compound; symmetry; system; theory; remark; O vacancy migration barrier along the lowest-energy path (HSE06) [eV]
orthorhombic perovskite cadmium titanate; Pnma; ion: O, by: vacancy, directions: 1; a search for hops corrected in HSE06 (with a learned potential, which alone relaxed some or all structures); -; 0.38
Gd2UO6; P-3m1; ion: O, by: vacancy, directions: 1; a search for hops corrected in HSE06 (with a learned potential, which alone relaxed some or all structures); -; 0.13
TiLu2O5; Pnma; ion: O, by: vacancy, directions: 1; HSE06 (on a learned potential's structures, which DFT didn't relax again where its forces were small, with any size correction from that potential's own relaxations, and in HSE06's lattice); here with no correction for the supercell's size; 0.25
ThCo2Nd2SrO8; P4/mmm; ion: O, by: vacancy, directions: 1; HSE06 (on a learned potential's structures, which DFT didn't relax again where its forces were small, with any size correction from that potential's own relaxations, and in HSE06's lattice); -; 0.32
bixbyite Al2O3; Ia-3; ion: O, by: vacancy, directions: 1; a search for hops corrected in HSE06 (with a learned potential, which alone relaxed some or all structures); -; 0.64
magnesium niobate (MgNb2O6); C2/c; ion: O, by: vacancy, directions: 1; HSE06 (on a learned potential's structures, which DFT didn't relax again where its forces were small, with any size correction from that potential's own relaxations, and in HSE06's lattice); here with no correction for the supercell's size; 0.46
MgLa2O4; I4/mmm; ion: O, by: vacancy, directions: 1; HSE06 (on a learned potential's structures, which DFT didn't relax again where its forces were small, with any size correction from that potential's own relaxations, and in HSE06's lattice); here with no correction for the supercell's size; 0.77
magnesium tantalate (MgTa2O6); I41/amd; ion: O, by: vacancy, directions: 1; HSE06 (on a learned potential's structures, which DFT didn't relax again where its forces were small, with any size correction from that potential's own relaxations, and in HSE06's lattice); here with no correction for the supercell's size; 0.42